Cu on Al's site at the Al core of the 30° Shockley partial in AlP in F-43m (Burgers vector 1/6⟨112⟩, line along ⟨110⟩, glide plane (111), core structure: glide set, with its core atoms paired along the line, one defect per 15.5 Å of line) was studied in DFT (r2SCAN), where its nearest-neighbour distance of Cu in the bulk, charge state -1 equals 2.31 Å, its Löwdin partial charge of Cu in the bulk for the -1 charge state equals 0.86 e and its local magnetic moment of Cu in the bulk host, charge state -1 (Hirshfeld partitioning) equals 0.32 Bohr magnetons.